Rb3WF6 in P4/mnc was studied in r2SCAN+U, where its formation energy from the elements equals -2.86 eV atom⁻¹.

Within r²SCAN, Au8Si in I4/mmm is found to have a formation energy from the elements of 0.10 eV atom⁻¹.

Hf2CuAu in P4mm was studied in r²SCAN, where its formation energy from the elements equals -0.37 eV atom⁻¹.

La3AlSn2 in Pnma was studied in r²SCAN, where its formation energy from the elements equals -0.77 eV atom⁻¹.

Rb3Li2YF9 in P-3m1 was studied in r²SCAN, where its formation energy from the elements equals -3.19 eV atom⁻¹.

Ca6PdIn3 in P21/m was studied in r²SCAN, where its formation energy from the elements equals -0.50 eV atom⁻¹.

LiB15 in Imma was studied in r²SCAN, where its formation energy from the elements equals -0.09 eV atom⁻¹.

Within r²SCAN, FeNiRh4Ga2 in P4/mmm is found to have a formation energy from the elements of -0.49 eV atom⁻¹.

Within r²SCAN, HfNiPt2 in P4/mmm is found to have a formation energy from the elements of -0.96 eV atom⁻¹.

TlPuF4 in P4/mmm was studied in r2SCAN+U, where its formation energy from the elements equals -3.42 eV atom⁻¹.

Within r2SCAN+rVV10, AuInSe2 in C2 is found to have a formation energy from the elements of -0.38 eV atom⁻¹.

Within r²SCAN, Y2Pt4Zn3 in Cmce is found to have a formation energy from the elements of -0.98 eV atom⁻¹.

Hf4Zr2In3C3 in C2/c was studied in r²SCAN, where its formation energy from the elements equals -0.82 eV atom⁻¹.

RuPd4 in I4/m was studied in r²SCAN, where its formation energy from the elements equals 0.11 eV atom⁻¹.

Within r²SCAN, Y2ZrPd5Al2 in P4/mbm is found to have a formation energy from the elements of -0.83 eV atom⁻¹.

MgPdPt6 in P4/mmm was studied in r²SCAN, where its formation energy from the elements equals -0.34 eV atom⁻¹.